Formula & Symmetry & System & Method & Remark & Result \\
\hline
amorphous GaF3 & - & ligand transfer F* + SiCl2(CH3)2 → Cl* + SiFCl(CH3)2, which hands Cl to a top Ga atom (originally bonded to 5 F), 1.39 nm² cell & transition-state theory on rev-vdW-DF2//r²SCAN+rVV10 & r2SCAN+rVV10 missed its lab check on barriers; one site of one small amorphous model & log10 of the rate in s⁻¹ at which a free site reacts over the barrier with the gas at 1 Torr, 150 °C 2.2; log10 of the rate in s⁻¹ at which a free site reacts over the barrier with the gas at 1 Torr, 250 °C 1.8; log10 of the rate in s⁻¹ at which a free site reacts over the barrier with the gas at 1 Torr, 350 °C 1.6; log10 of the unimolecular rate constant in s⁻¹ at 150 °C, adsorbed state to transition state 8.8; log10 of the unimolecular rate constant in s⁻¹ at 250 °C, adsorbed state to transition state 9.4; log10 of the unimolecular rate constant in s⁻¹ at 350 °C, adsorbed state to transition state 9.9 \\
(-111) facet of HfF4 & - & ligand transfer F* + AlCl(CH3)2 → Cl* + AlF(CH3)2, which hands Cl to a top Hf atom (originally bonded to 6 F), simulation cell with a 1.78 nm² cross-section parallel to the surface & ωB97M-V//r²SCAN+rVV10 & not checked against measurements & adsorption energy before reaction (negative if bound) -1.70 eV; energy of the separated products relative to the separated reactants -0.02 eV; energy of reaction from the isolated reactants to the adsorbed products, without desorption -1.67 eV; product desorption energy 1.65 eV \\
a-In–Ga–Zn–O with cation ratio In:Ga:Zn = 2:1:3 & - & Zn atom (bonded to 3 O; to 4 O without the defect; 2.77 Å from the defect) at an O vacancy (charge +2; the missing O was bonded to 1 Ga and 2 Zn; nearest metals Zn at 2.0 Å, Ga at 2.4 Å, Zn at 2.7 Å, Zn at 2.8 Å and Ga at 3.3 Å) & DFT (r2SCAN) & not checked against measurements; a learned potential made the glass; includes a lasting rearrangement of the glass; without the cell's charged background, about 0.2 eV higher per unit of positive charge; with the core hole its sign may differ & initial-state Zn 1s core-level shift (CLS) from the mean Zn binding energy in the defect-free film 0.80 eV; defect-induced initial-state shift in the Zn 1s binding energy of the same atom 0.58 eV \\
clean surface of InGaZnO4 in the amorphous phase & - & Co atom (bonded to 5 C and Co; one of 2 alike) of intact adsorbed dicobalt hexacarbonyl tert-butylacetylene, surface coverage 0.86 nm⁻² & r²SCAN ΔSCF on r²SCAN+rVV10 geometries & not checked against measurements; one small patch, and a learned potential made the glass; less sure for a transition metal in a compound & core-level Co 2p3/2 binding-energy shift (relative to Co bonded to 5 C and Co in gaseous CCTBA) -0.10 eV \\
beta-gallium oxide & C2/m, No. 12 & vacancy–N complex (V_O–N_O), first O site 3-coordinate by Ga, mean 1.91 Å, second O site 4-coordinate by Ga, mean 2.01 Å, spin-only moments 1 μB (charge 0) and 0 μB (charge -1), charge -1 in a higher-lying local minimum & HISS & one charge is never the lowest (negative U); the host also self-traps holes; such values missed their lab check & PL FWHM (0 K, hole capture, initial charge -1) 0.54 eV \\
amorphous oxide of Ga and Zn in the atomic ratio 1:2 & - & Zn atom (with a share of the trapped electrons; neighbours O at 1.98, 2.04 and 2.23 Å; nearest metal Zn at 2.34 Å; 4.12 Å from the defect) at interstitial H (charge -1; as a hydroxyl; nearest metals Zn at 2.2 Å, Zn at 2.4 Å, Zn at 2.4 Å, Zn at 2.4 Å and Zn at 2.7 Å) & DFT (r2SCAN) & such values missed their lab check; a learned potential made the glass; metals trap two of the electrons, and in HSE06 such forms are almost never as stable as charge +1; includes a lasting rearrangement of the glass & ⁶⁷Zn C_Q 22.3 MHz; quadrupolar asymmetry parameter ηQ 0.84 \\
NiAl (CsCl prototype), Σ3 (111)[1-10] symmetric tilt GB, C interstitial & - & areal solute density 1/0.57 nm⁻² & DFT (PBEsol) & not checked against measurements; the fracture surfaces are metastable & change in ideal work of separation per segregant atom, Rice-Wang thermodynamic model, segregant remaining at its as-fractured site (negative if embrittling) -0.26 eV \\
cubic yttrium oxide & - & F–F complex (F_O–F_O), charge +1, spin 1/2, about C1 symmetry, nucleus: Y with 5 O at 2.21 to 2.35 Å and 1 F at 2.49 Å, 4.07 Å from the atom with the most spin, mean of 2 alike & hybrid DFT (HSE06) & this charge is never the stable one & ∫(ρ↑ − ρ↓) dV over the atom's Voronoi cell 0.131 electrons; s-projected spin magnetization within the atom's PAW sphere 0.007 electrons; site-projected net spin of p character (PAW sphere) 0.024 electrons; Nd↑ − Nd↓ in the atom's PAW sphere 0.056 electrons; Nf↑ − Nf↓ in the atom's PAW sphere 0.004 electrons \\
non-crystalline Zr2Al2O7 & - & reaction Zr-O + HCl → Zr-Cl + H-O of one molecule with one Zr-O bond, at one typical 2.32 Å bond of the attacked ZrO8 unit, leaving-group O attached to 2 Al and 2 Zr, its other bonds at 95°, 97° and 107° to this one & r²SCAN on r²SCAN+rVV10 geometries & the same calculation in r2SCAN+rVV10 missed its lab check on reaction energies; a learned potential made the glass; other bonds change too; the search is unsure in glasses with a metal; the molecule falls apart with no barrier; the attacked bond doesn't fully break & energy of reaction from the separated gas molecule and glass, negative when energetically favored 2.28 eV \\
α-Ga2O3 (R-3c) with H on 4.17% of the O sites (2.6×10²¹ cm⁻³) & - & periodic array of neutral dopants, at the undoped r2SCAN lattice, no spin-orbit coupling & HSE06 on r²SCAN geometries & not checked against measurements; its carriers are neither clearly free nor bound & computed ΔEg on doping (host-like band edges) 0.262 eV \\
H atom transfer from adsorbed CH3N(CH3)CH2CH2NCH3 to the Al-terminated Ni2Al3(10-11) surface, leaving CH3N(CH3)CH2CH2NCH2* & - & - & rev-vdW-DF2 & not checked against measurements & ΔE_rxn (species adsorbed separately) -0.13 eV \\
amorphous SiO2 capped with amorphous HfO2 & - & Si atom (bonded to 4 O at 1.59 to 1.70 Å; 2.7 Å from the defect's centre; 1.6 Å into the amorphous SiO2 from the interface) at an O vacancy with added 2 H (charge +4; 0.3 Å into the amorphous HfO2 from the interface) in a stack & PBEsol ΔSCF on HSE06 geometries & atoms' shifts narrowly missed their lab check; one small model of the interface; includes a wider rearrangement of the stack; an unsure alignment; the passivant doesn't stay bonded at the defect; the frozen core made Si's shifts 12% too large in test molecules & Si 2p XPS peak shift toward higher binding energy from the average position inside the amorphous SiO2 before the defect is introduced 1.80 eV; initial-state component of the Si 2p binding-energy shift, referenced to the average peak position inside the pristine a-SiO2 1.98 eV; final-state term in ΔEB(Si 2p), taking the interior mean of the defect-free amorphous SiO2 as zero -0.18 eV \\
(101)-oriented alpha-cristobalite SiO2 with 4.9 Q3 Si-OH surface sites per nm² & - & loss peak (mostly the O-H stretch of hydrogen-bonded OH bonded to Si) in the infrared difference spectrum (after less before, reacting groups only, field normal to the surface, 20 cm-1 line width) of the step Zn-O-H* + Hf(NMe2)4 → Zn-O-Hf(NMe2)3* + HNMe2 (earlier: ZnMe2 binds at O-H and loses Me as CH4, then H2O replaces the grafted group's Me with OH, releasing CH4), cell covering 1.6 square nanometres & r²SCAN+rVV10 & not checked against measurements; the product may have lower forms & equivalent single-line IR intensity of the bleach (peak-height basis, per cell) 300 km/mol \\
zinc-blende GeSi & - & H–Sn complex (H_i–Sn_Ge), an ordered alloy, charge 0, spin 1/2, about C3v symmetry, nucleus: Si with 3 Ge at 2.39 to 2.40 Å and 1 Sn at 2.55 Å, 2.55 Å from the atom with the most spin, mean of 3 alike & r²SCAN on HSE06 geometries & this charge is never the stable one; sensitive to the k-mesh & ∫(ρ↑ − ρ↓) dV over the atom's Voronoi cell 0.027 electrons \\
cubic BAs & F-43m & K on B's site & DFT (r2SCAN) & this charge state isn't settled & μ_K in the PAW sphere at defect charge state q = +1 0.05 μB \\
TiO2 in the rutile structure with Al on 2 of the Ti sites and 1 O site left vacant in 8 formula units & - & lowest arrangement found, (110) film strained 50% of the way to the lattice of IrO2, space group Cm & DFT (PBEsol) & not checked against measurements; the film keeps a shear from its dopants' order & imposed in-plane lattice strain via the basal cell edge (+ = tensile) -0.83 %; c-parameter misfit strain imposed on the film plane (+ tensile, − compressive) 3.51 % \\
MoF6 adsorbed on bare bixbyite In2O3(111) & - & coverage 0.56 per nm², reacted: split into MoOF5 (with O from the surface, on In) and F (on In), 1 Mo-F bond opened & r²SCAN+rVV10 & not checked against measurements; other products may be lower & reactive adsorption energy from the gas (negative if exothermic) -3.91 eV \\
iridium monosilicide (IrSi) & Pnma, No. 62 & bound I–vacancy pair, with the vacancy on the Si site, & RPBE on rescaled r²SCAN geometries & not checked against measurements; the lowest interstitial has a host atom off its site, which may take a high barrier to reach; the small cell strains the interstitial, raising its energy & log₁₀(N_vac/N_host) for a trapped I fraction of 0.5 at T = 100 °C -65.6; log₁₀(N_vac/N_host) for a trapped I fraction of 0.5 at T = 400 °C -36.2; log₁₀(N_vac/N_host) for a trapped I fraction of 0.5 at T = 800 °C -22.5 \\
clean α-Al2O3(0001) surface & - & ordered monolayer of the thiol C7H8S (R-SH → RS* + H*, R = benzyl, H* on a surface anion) & rev-vdW-DF2 & not checked against measurements; a small difference, which magnifies errors & reaction energy per additional molecule as coverage goes from 2.56 to 3.41 nm⁻² (negative if favourable) -1.2 eV; reaction energy per additional molecule as coverage goes from 3.41 to 5.11 nm⁻² (negative if favourable) -1.3 eV \\
GaN(10-10), bare before modification, with each of 1.0 N per nm² replaced by 3 F & - & simulation cell with a 0.99 nm² cross-section parallel to the surface & r²SCAN+rVV10 & from a provisional projection & average ICOHP of the F-Ga bonds for added F coordinated to 1 Ga -7.25 eV; average F–Ga ICOBI of added F atoms coordinated to 1 Ga 0.69 \\
Ge(100)-(2×1) with every dimer capped by one OH and one H, the OH groups aligned on one side of the row & - & C atom (in CHO; bonded to H and O, and to O of the surface) of reacted CO (turned into CHO2 (with OH from the slab, on Ge)), surface coverage 0.78 nm⁻² & r²SCAN ΔSCF on r²SCAN+rVV10 geometries & not checked against measurements; other products may be lower; less sure, as electrons probably drifted into a level that the hole pulls down & C 1s XPS chemical shift referenced to the C atom bonded to O in the free CO molecule -3.58 eV; final-state term of ΔBE(C 1s) vs. gas-phase CO (reference C bonded to O) -4.53 eV \\
SiO2-covered Si(111) & - & O atom (bonded to 2 Si at 1.60 Å with an angle of 134°; 3.0 Å from the defect's centre; 5.2 Å into the amorphous SiO2 from the other interface) at interstitial H (charge -1; 6.0 Å into the amorphous SiO2 from the interface) in a stack & r²SCAN ΔSCF on HSE06 geometries & atoms' shifts narrowly missed their lab check; one small model of the interface & O 1s BE shift vs. the same atom without the defect -0.73 eV \\
non-crystalline GeSe2 & - & one Cl2 molecule, lowest-energy interstitial site of one cell, centre 3.35 Å from the nearest pristine host atom, shortest contact with the host Cl···Se 2.66 Å, static configuration & r²SCAN+rVV10 & a learned potential made the glass; for the intact gas, which may also react with the glass; the gas is partly an ion, which semilocal DFT favours & atoms-in-molecules (AIM) net molecular charge -0.36 e; separation of the bonded atoms in the molecule 2.143 Å; maximum displacement magnitude among the glass matrix atoms 0.28 Å; E_strain (glass) 0.13 eV \\
interstitial Rh in amorphous CaMgSi2O6 & - & charge state q = 0, lowest-energy site per supercell, averaged over supercells & PBEsol on r²SCAN geometries & not checked against measurements; a learned potential made the glass & incorporation energy with respect to bulk Rh 3.34 eV; solution energy relative to a free Rh atom -3.33 eV \\